We ran DFT-r2SCAN on a (001) slab of Sc6Zr2O [C2/m, No. 12] (outermost layer ScZr, subsurface ScZr and, on the other side, outermost layer 2 Sc, subsurface O) and found that its mean specific surface energy is 1.35 J/m2 and its mean direction-averaged surface stress (tensile positive) is 0.4 N/m.
When a (001) slab of Sr2Ag3Au [Cm, No. 8] (outermost layer SrAu, subsurface Ag and, on the other side, outermost layer SrAg, subsurface Ag) is calculated with DFT-r2SCAN, the mean specific surface energy is 0.61 J/m2 and the mean direction-averaged surface stress (tensile positive) is 0.1 N/m.
We ran r²SCAN+rVV10 on the (0001) surface of La5Sb3 [P63/mcm] (ending in 2 La over La3Sb3 and, on the other side, ending in La3Sb3 over 2 La) and found that its mean specific surface energy is 0.91 J/m2 and its mean direction-averaged surface stress (tensile positive) is 0.8 N/m.
We ran DFT-r2SCAN on a (0001) slab of Ti5Ga3 [P63/mcm, No. 193] (outermost layer Ti3Ga3, subsurface 2 Ti and, on the other side, outermost layer 2 Ti, subsurface Ti3Ga3) and found that its mean specific surface energy is 1.85 J/m2 and its mean direction-averaged surface stress (tensile positive) is 0.5 N/m.
We ran DFT-r2SCAN on a (01-12) slab of In5Bi [R32, No. 155] (outermost layer In, subsurface In and In and, on the other side, outermost layer InBi, subsurface In) and found that its mean specific surface energy is 0.29 J/m2 and its mean direction-averaged surface stress (tensile positive) is 0.4 N/m.
We ran DFT-r2SCAN on a (001) slab of MgGa2V3O8 [C2/m, No. 12] (outermost layer Mg, subsurface Ga and, on the other side, outermost layer Ga, subsurface 4 O) and found that its mean specific surface energy is 1.51 J/m2 and its mean direction-averaged surface stress (tensile positive) is -0.4 N/m.
We ran DFT-r2SCAN on a (010) slab of ordered NiGe0.125Si0.875 [P-1, No. 2] (outermost layer Ni, subsurface Si and Ge and, on the other side, outermost layer Si, subsurface Ni, Ni, Si, Ni, Si and Ge) and found that its mean specific surface energy is 1.83 J/m2 and its mean direction-averaged surface stress (tensile positive) is 2.3 N/m.
When a (111) slab of ScAg2Al [Fm-3m, No. 225] (outermost layer Sc, subsurface Ag and, on the other side, outermost layer Ag, subsurface Al) is calculated with DFT-r2SCAN, the mean specific surface energy is 1.37 J/m2 and the mean direction-averaged surface stress (tensile positive) is 2.1 N/m.
We ran DFT-r2SCAN on a (101) slab of Ba2Ir3PdSb4 [P-4m2, No. 115] (outermost layer a half-occupied layer of Ba, subsurface PdSb and, on the other side, outermost layer a half-occupied layer of Ba, subsurface IrSb) and found that its mean specific surface energy is 0.83 J/m2 and its mean direction-averaged surface stress (tensile positive) is 1.3 N/m.
We ran DFT-r2SCAN on a (001) slab of Sc5Ag4In [P4/mmm, No. 123] (outermost layer Sc, subsurface Ag, Sc, Ag, Sc and In and, on the other side, outermost layer Ag, subsurface Sc, Ag, Sc and In) and found that its mean specific surface energy is 1.41 J/m2 and its mean direction-averaged surface stress (tensile positive) is 0.8 N/m.
When a (001) slab of RhSn2 [Cmce, No. 64] (outermost layer 2 Sn, subsurface Sn and, on the other side, outermost layer Sn, subsurface 2 Rh) is calculated with DFT-r2SCAN, the mean specific surface energy is 1.20 J/m2 and the mean direction-averaged surface stress (tensile positive) is 0.1 N/m.
When the (100) surface of MnOF2 [P21/c] (ending in F over Mn and, on the other side, ending in O over O) is calculated with DFT-r2SCAN, the mean specific surface energy is 0.27 J/m2, the energy of filled surface states above the top of the valence band is 0.18 eV and the mean direction-averaged surface stress (tensile positive) is 0.2 N/m.
When a (101) slab of SmMg2H7 [P41212, No. 92] (outermost layer 3 H, subsurface H and, on the other side, outermost layer H, subsurface 2 H) is calculated with DFT-r2SCAN, the mean specific surface energy is 0.66 J/m2, the energy of filled surface states above the top of the valence band is 0.10 eV and the mean direction-averaged surface stress (tensile positive) is 0.9 N/m.
When a (001) slab of Sr4Ca3Mg [P4/mmm, No. 123] (outermost layer Sr, subsurface Ca, Sr, Ca, Sr and Mg and, on the other side, outermost layer Ca, subsurface Sr and Mg) is calculated with DFT-r2SCAN, the mean specific surface energy is 0.43 J/m2 and the mean direction-averaged surface stress (tensile positive) is 0.3 N/m.
When a (010) slab of ordered Ga0.75Al0.25 [Cmmm, No. 65] (outermost layer a half-occupied layer of Ga, subsurface GaAl) is calculated with DFT-r2SCAN, the mean specific surface energy is 0.58 J/m2 and the mean direction-averaged surface stress (tensile positive) is 1.9 N/m.
When a (110) slab of ordered Mg0.5Zn0.5S [Pna21, No. 33] (outermost layer ZnS, subsurface ZnS and, on the other side, outermost layer ZnS, subsurface MgS) is calculated with DFT-r2SCAN, the mean specific surface energy is 0.55 J/m2 and the mean direction-averaged surface stress (tensile positive) is 0.0 N/m.
We ran DFT-r2SCAN on a (100) slab of Nb6MnRh [Pm-3, No. 200] (outermost layer a half-occupied layer of Nb, subsurface Nb2Mn and, on the other side, outermost layer a half-occupied layer of Nb, subsurface Nb2Rh) and found that its mean specific surface energy is 2.56 J/m2 and its mean direction-averaged surface stress (tensile positive) is 2.3 N/m.
When a (01-11) slab of Ba5V5O14 [P-3m1, No. 164] (outermost layer Ba, subsurface Ba and O and, on the other side, outermost layer Ba, subsurface O) is calculated with DFT-r2SCAN, the mean specific surface energy is 0.90 J/m2 and the mean direction-averaged surface stress (tensile positive) is 0.7 N/m.
We ran DFT-r2SCAN on a (110) slab of GdRu2Al10 [Cmcm, No. 63] (outermost layer 2 Al, subsurface Al and, on the other side, outermost layer 3 Al, subsurface 2 Al) and found that its mean specific surface energy is 1.59 J/m2 and its mean direction-averaged surface stress (tensile positive) is 2.2 N/m.
When a (110) slab of Ba2PdO3 [Immm, No. 71] (outermost layer Ba2PdO2, subsurface O and, on the other side, outermost layer O, subsurface Ba2PdO2) is calculated with DFT-r2SCAN, the mean specific surface energy is 0.89 J/m2 and the mean direction-averaged surface stress (tensile positive) is 0.8 N/m.
When a (011) slab of Y4Pd3Ge [Pmm2, No. 25] (outermost layer Y, subsurface Pd, Pd, Y, Y and Ge and, on the other side, outermost layer Y, subsurface Pd and Ge) is calculated with DFT-r2SCAN, the mean specific surface energy is 1.47 J/m2 and the mean direction-averaged surface stress (tensile positive) is 0.9 N/m.
We ran DFT-r2SCAN on a (101) slab of CaSi3 [I4/mmm, No. 139] (outermost layer Ca, subsurface 2 Si and, on the other side, outermost layer 2 Si, subsurface Ca) and found that its mean specific surface energy is 0.81 J/m2 and its mean direction-averaged surface stress (tensile positive) is 0.8 N/m.
When a (001) slab of La2Pd3AuSn4 [P-4m2, No. 115] (outermost layer Pd, subsurface 2 Sn and, on the other side, outermost layer La, subsurface Sn) is calculated with DFT-r2SCAN, the mean specific surface energy is 1.15 J/m2 and the mean direction-averaged surface stress (tensile positive) is -0.1 N/m.
When a (001) slab of BiHgN [P-1, No. 2] (outermost layer N, subsurface Hg and, on the other side, outermost layer Bi, subsurface Bi and N) is calculated with r²SCAN+rVV10, the mean specific surface energy is 0.26 J/m2 and the mean direction-averaged surface stress (tensile positive) is 0.3 N/m.
When a (010) slab of ordered LaAs0.25P0.75 [Cmmm, No. 65] (outermost layer La2AsP, subsurface La2P2 and, on the other side, outermost layer La2P2, subsurface La2AsP) is calculated with r²SCAN+rVV10, the mean specific surface energy is 0.80 J/m2 and the mean direction-averaged surface stress (tensile positive) is 1.1 N/m.
When a (211) slab of La3Pt3Bi4 [I-43d, No. 220] (outermost layer Bi, subsurface La and, on the other side, outermost layer La, subsurface Bi) is calculated with r²SCAN+rVV10, the mean specific surface energy is 1.01 J/m2 and the mean direction-averaged surface stress (tensile positive) is 1.0 N/m.
When a (110) slab of Ag2HgGeTeSe3 [Cm, No. 8] (outermost layer a half-occupied layer of Te, subsurface Ag and, on the other side, outermost layer a half-occupied layer of Te, subsurface Hg) is calculated with r²SCAN+rVV10, the mean specific surface energy is 0.47 J/m2 and the mean direction-averaged surface stress (tensile positive) is 0.2 N/m.
We ran DFT-r2SCAN on the (10-10) surface of YNiCu4 [P-6m2] (ending in YCu over Ni and, on the other side, ending in Cu over 2 Cu) and found that its mean specific surface energy is 1.54 J/m2 and its mean direction-averaged surface stress (tensile positive) is 1.6 N/m.
We ran r²SCAN+rVV10 on the (0001) surface of HgIn4As4Se [R3m] (ending in As over In, As, In, As, In and As and, on the other side, ending in Hg over Se) and found that its mean specific surface energy is 0.95 J/m2 and its mean direction-averaged surface stress (tensile positive) is 0.3 N/m.
We ran DFT-r2SCAN on a (101) slab of Nd5Ga3 [I4/mcm, No. 140] (outermost layer Nd, subsurface Nd and Ga and, on the other side, outermost layer Nd, subsurface Ga) and found that its mean specific surface energy is 1.01 J/m2 and its mean direction-averaged surface stress (tensile positive) is 0.7 N/m.
We ran r²SCAN+rVV10 on a (010) slab of C26H36Cd2N2S6 [P-1, No. 2] (outermost layer 2 H, subsurface H and, on the other side, outermost layer H, subsurface Cd) and found that its mean specific surface energy is 0.21 J/m2, its energy of filled surface states above the top of the valence band is 0.48 eV and its mean direction-averaged surface stress (tensile positive) is 0.0 N/m.
We ran DFT-r2SCAN on the (111) surface of Fe3NiN [Pm-3m] (ending in Fe3Ni over N and, on the other side, ending in N over Fe3Ni) and found that its mean specific surface energy is 2.01 J/m2 and its mean direction-averaged surface stress (tensile positive) is 2.3 N/m.